DFT results

tetragonal P42/nmc phase of ZrO2 with Gd (6.25% of cation sites) and Ti (3.12% of cation sites), charge-balanced by vacancies on 1.56% of the O sublattice, fully relaxed, single Zr29Gd2TiO63 SQS; DFT-LDA (remark: not checked against measurements); shortest pseudocubic lattice parameter: 5.054 Å; length of the middle pseudocubic axis: 5.054 Å; length of the longest pseudocubic cell edge: 5.097 Å
(Al, Nb) co-doped monoclinic HfO2 (P21/c) with 12.5% Al and 12.5% Nb on the cation sites, fully relaxed, single Hf24Al4Nb4O64 SQS; GGA-PBEsol (remark: not checked against measurements); shortest pseudocubic lattice parameter: 5.035 Å; length of the middle pseudocubic axis: 5.074 Å; length of the longest pseudocubic cell edge: 5.266 Å
C-substituted ZrO2 with the tetragonal P42/nmc structure and an C cation fraction of 6.25%, fully relaxed, single Zr30C2O64 SQS; r²SCAN (remark: not checked against measurements; the tetragonal cell is distorted, and is tetragonal only on average); shortest pseudocubic lattice parameter: 5.111 Å; length of the middle pseudocubic axis: 5.115 Å; length of the longest pseudocubic cell edge: 5.217 Å
t-phase ZrO2 (space group P42/nmc) with 3.12 cation% Gd and 3.12 cation% Nb, fully relaxed, single Zr30GdNbO64 SQS; r2SCAN+rVV10 (remark: not checked against measurements); shortest pseudocubic lattice parameter: 5.088 Å; length of the middle pseudocubic axis: 5.093 Å; length of the longest pseudocubic cell edge: 5.211 Å
tetragonal (P42/nmc) HfO2 with Al on 6.25% of the cation sites and compensating vacancies on 1.56% of the O sites, stress-free, one quasi-random Hf30Al2O63 cell; r²SCAN (remark: not checked against measurements; the tetragonal cell is distorted, and is tetragonal only on average); shortest pseudocubic lattice parameter: 5.060 Å; length of the middle pseudocubic axis: 5.061 Å; length of the longest pseudocubic cell edge: 5.184 Å
Ti-substituted Pca2₁ HfO2, 6.25% of cation sites, ε_xx = ε_yy = -2% referred to the polar phase's (001) plane, this phase's own lowest-energy orientation, one SQS realization, Hf30Ti2O64; DFT-LDA (remark: not checked against measurements); shortest pseudocubic lattice parameter: 4.859 Å; length of the middle pseudocubic axis: 5.067 Å; length of the longest pseudocubic cell edge: 5.185 Å
P21/c HfO2 with 6.25% of the cations replaced by Si, ε_xx = ε_yy = -1% referred to the polar phase's (001) plane, this phase's own lowest-energy orientation, one SQS realization, Hf30Si2O64; r²SCAN (remark: not checked against measurements; the monoclinic phase is strongly distorted); shortest pseudocubic lattice parameter: 4.947 Å; length of the middle pseudocubic axis: 5.245 Å; length of the longest pseudocubic cell edge: 5.383 Å
Y/Ta co-doped orthorhombic Pbcn Hf0.5Zr0.5O2 with 12.5% Y and 12.5% Ta on the cation sites, fully relaxed, single Hf12Zr12Y4Ta4O64 SQS; r2SCAN+rVV10 (remark: not checked against measurements); shortest pseudocubic lattice parameter: 4.983 Å; length of the middle pseudocubic axis: 5.209 Å; length of the longest pseudocubic cell edge: 5.676 Å
tetragonal P42/nmc phase of HfO2 with La (3.12% of cation sites) and Gd (3.12% of cation sites), charge-balanced by vacancies on 1.56% of the O sublattice, fully relaxed, single Hf30LaGdO63 SQS; r²SCAN (remark: not checked against measurements; the tetragonal cell is distorted, and is tetragonal only on average); shortest pseudocubic lattice parameter: 5.104 Å; length of the middle pseudocubic axis: 5.107 Å; length of the longest pseudocubic cell edge: 5.195 Å
tetragonal (P42/nmc) HfO2 with Ba on 3.12% of the cation sites and compensating vacancies on 1.56% of the O sites, clamped to the polar phase's (001) plane at +2% biaxial strain, in its own lowest orientation, one quasi-random Hf31BaO63 cell; GGA-PBEsol (remark: not checked against measurements; the tetragonal cell is distorted, and is tetragonal only on average); shortest pseudocubic lattice parameter: 5.041 Å; length of the middle pseudocubic axis: 5.121 Å; length of the longest pseudocubic cell edge: 5.354 Å
t-phase ZrO2 (space group P42/nmc) with 3.12 cation% Al and 3.12 cation% Ta, fully relaxed, single Zr30AlTaO64 SQS; r²SCAN (remark: not checked against measurements); shortest pseudocubic lattice parameter: 5.083 Å; length of the middle pseudocubic axis: 5.083 Å; length of the longest pseudocubic cell edge: 5.244 Å
monoclinic (P21/c) ZrO2 with Gd on 3.12% and Sc on 3.12% of cation sites and compensating vacancies on 1.56% of O sites, fully relaxed, single Zr30GdScO63 SQS; HSE (remark: not checked against measurements); shortest pseudocubic lattice parameter: 5.166 Å; length of the middle pseudocubic axis: 5.209 Å; length of the longest pseudocubic cell edge: 5.324 Å
non-polar orthorhombic (Pbcn) HfO2 with Zr on 75% of the cation sites, with the dopants filling adjacent cation planes in turn, normal to the polar phase's b axis, Zr24Hf8O64 supercell, zero stress; r²SCAN; shortest pseudocubic lattice parameter: 4.968 Å; length of the middle pseudocubic axis: 5.230 Å; length of the longest pseudocubic cell edge: 5.727 Å
antipolar Pbca phase of Hf0.5Zr0.5O2 with 6.25% of the cations replaced by Gd, another 3.12% by Ce and 1.56% of the O atoms removed for charge compensation, fully relaxed, single Zr15Hf14Gd2CeO63 SQS; GGA-PBEsol (remark: not checked against measurements); shortest pseudocubic lattice parameter: 5.046 Å; length of the middle pseudocubic axis: 5.104 Å; length of the longest pseudocubic cell edge: 5.251 Å
tetragonal (P42/nmc) Hf0.5Zr0.5O2 with Gd on 6.25% of the cation sites, Ti on 3.12% of the cation sites and compensating vacancies on 1.56% of the O sites, stress-free, one quasi-random Zr15Hf14Gd2TiO63 cell; r2SCAN+rVV10 (remark: not checked against measurements); shortest pseudocubic lattice parameter: 5.087 Å; length of the middle pseudocubic axis: 5.088 Å; length of the longest pseudocubic cell edge: 5.167 Å
(Si, Sn) co-doped monoclinic ZrO2 (P21/c) with 6.25% Si and 6.25% Sn on the cation sites, fully relaxed, single Zr28Si2Sn2O64 SQS; DFT-LDA (remark: not checked against measurements; a more distorted form of the stress-free monoclinic phase is lower); shortest pseudocubic lattice parameter: 5.061 Å; length of the middle pseudocubic axis: 5.095 Å; length of the longest pseudocubic cell edge: 5.298 Å
P21/c ZrO2 with 25% of the cations replaced by Ti, fully relaxed, single Zr24Ti8O64 SQS; HSE (remark: not checked against measurements); shortest pseudocubic lattice parameter: 5.074 Å; length of the middle pseudocubic axis: 5.107 Å; length of the longest pseudocubic cell edge: 5.297 Å
monoclinic (P21/c) ZrO2 with Ga on 6.25% of the cation sites and compensating vacancies on 1.56% of the O sites, clamped to the polar phase's (001) plane at -3% biaxial strain, in its own lowest orientation, one quasi-random Zr30Ga2O63 cell; DFT-LDA (remark: not checked against measurements); shortest pseudocubic lattice parameter: 4.857 Å; length of the middle pseudocubic axis: 5.041 Å; length of the longest pseudocubic cell edge: 5.369 Å
monoclinic (P21/c) ZrO2, clamped to the polar phase's (101) plane at -2% biaxial strain, in its own lowest orientation; DFT-LDA (remark: not checked against measurements; the monoclinic phase is strongly distorted); shortest pseudocubic lattice parameter: 4.916 Å; length of the middle pseudocubic axis: 5.167 Å; length of the longest pseudocubic cell edge: 5.408 Å
P21/c ZrO2 with 6.25% of the cations replaced by Ge, ε_xx = ε_yy = -3% referred to the polar phase's (001) plane, this phase's own lowest-energy orientation, one SQS realization, Zr30Ge2O64; r2SCAN+rVV10 (remark: not checked against measurements); shortest pseudocubic lattice parameter: 4.891 Å; length of the middle pseudocubic axis: 5.137 Å; length of the longest pseudocubic cell edge: 5.421 Å
HfO2 in the monoclinic P21/c phase with Si on 12.5% of cation sites, the dopants occupying adjacent cation planes in turn, planes perpendicular to the polar-phase b axis, Hf28Si4O64 supercell, zero stress; GGA-PBEsol (remark: not checked against measurements; the monoclinic phase is strongly distorted); shortest pseudocubic lattice parameter: 5.010 Å; length of the middle pseudocubic axis: 5.076 Å; length of the longest pseudocubic cell edge: 5.314 Å
O-deficient, Sc-doped monoclinic Hf0.5Zr0.5O2 (P21/c), 6.25% of cation sites holding Sc and 1.56% of O sites empty for charge neutrality, ε_xx = ε_yy = +3% referred to the polar phase's (001) plane, this phase's own lowest-energy orientation, one SQS realization, Hf15Zr15Sc2O63; r2SCAN+rVV10 (remark: not checked against measurements); shortest pseudocubic lattice parameter: 5.095 Å; length of the middle pseudocubic axis: 5.191 Å; length of the longest pseudocubic cell edge: 5.398 Å
O-deficient, Bi-doped monoclinic HfO2 (P21/c), 12.5% of cation sites holding Bi and 3.12% of O sites empty for charge neutrality, fully relaxed, single Hf28Bi4O62 SQS; HSE (remark: not checked against measurements); shortest pseudocubic lattice parameter: 5.178 Å; length of the middle pseudocubic axis: 5.217 Å; length of the longest pseudocubic cell edge: 5.404 Å
tetragonal (P42/nmc) HfO2 with Al on 6.25% of the cation sites and compensating vacancies on 1.56% of the O sites, with the dopants filling adjacent cation planes in turn, normal to the polar phase's c axis, stress-free, Hf30Al2O63 cell; GGA-PBEsol (remark: not checked against measurements; the tetragonal cell is distorted, and is tetragonal only on average); shortest pseudocubic lattice parameter: 5.042 Å; length of the middle pseudocubic axis: 5.065 Å; length of the longest pseudocubic cell edge: 5.147 Å
ZrO2 in the monoclinic P21/c phase with Ce on 12.5% of cation sites, the dopants occupying adjacent cation planes in turn, planes perpendicular to the polar-phase b axis, Zr28Ce4O64 supercell, zero stress; HSE (remark: not checked against measurements); shortest pseudocubic lattice parameter: 5.201 Å; length of the middle pseudocubic axis: 5.203 Å; length of the longest pseudocubic cell edge: 5.382 Å
tetragonal (P42/nmc) HfO2 with Ca on 6.25% of the cation sites and Mo on 6.25% of the cation sites, stress-free, one quasi-random Hf28Ca2Mo2O64 cell; HSE (remark: not checked against measurements; the tetragonal cell is distorted, and is tetragonal only on average); shortest pseudocubic lattice parameter: 5.087 Å; length of the middle pseudocubic axis: 5.117 Å; length of the longest pseudocubic cell edge: 5.180 Å
tetragonal (P42/nmc) ZrO2 with Co on 6.25% of the cation sites and compensating vacancies on 3.12% of the O sites, stress-free, one quasi-random Zr30Co2O62 cell; GGA-PBEsol (remark: not checked against measurements); shortest pseudocubic lattice parameter: 5.066 Å; length of the middle pseudocubic axis: 5.070 Å; length of the longest pseudocubic cell edge: 5.148 Å
monoclinic (P21/c) ZrO2 with La on 12.5% and Si on 6.25% of cation sites and compensating vacancies on 3.12% of O sites, fully relaxed, single Zr26La4Si2O62 SQS; r2SCAN+rVV10 (remark: not checked against measurements); shortest pseudocubic lattice parameter: 5.228 Å; length of the middle pseudocubic axis: 5.249 Å; length of the longest pseudocubic cell edge: 5.355 Å
Pbcn-phase HfO2 supercell with substitutional doping of 3.12 La per 100 cations and 1.56 F per 100 anions, fully relaxed, single Hf31LaO63F SQS; r²SCAN (remark: not checked against measurements); shortest pseudocubic lattice parameter: 4.932 Å; length of the middle pseudocubic axis: 5.238 Å; length of the longest pseudocubic cell edge: 5.752 Å
P21/c HfO2 with 18.8% of the cations replaced by Ti, fully relaxed, single Hf26Ti6O64 SQS; r2SCAN+rVV10 (remark: not checked against measurements); shortest pseudocubic lattice parameter: 5.040 Å; length of the middle pseudocubic axis: 5.127 Å; length of the longest pseudocubic cell edge: 5.237 Å
tetragonal P42/nmc phase of Hf0.5Zr0.5O2 with Al (12.5% of cation sites) and Ce (6.25% of cation sites), charge-balanced by vacancies on 3.12% of the O sublattice, fully relaxed, single Hf13Zr13Al4Ce2O62 SQS; r²SCAN (remark: not checked against measurements; the tetragonal cell is distorted, and is tetragonal only on average); shortest pseudocubic lattice parameter: 5.082 Å; length of the middle pseudocubic axis: 5.087 Å; length of the longest pseudocubic cell edge: 5.224 Å
centrosymmetric orthorhombic (Pbcn) HfO2 with Mg dopants on 3.12% of the metal sites and dopant-compensating vacancies on 1.56% of the O sites, ε_xx = ε_yy = -1% referred to the polar phase's (001) plane, this phase's own lowest-energy orientation, one SQS realization, Hf31MgO63; r²SCAN (remark: not checked against measurements); shortest pseudocubic lattice parameter: 4.977 Å; length of the middle pseudocubic axis: 5.187 Å; length of the longest pseudocubic cell edge: 5.684 Å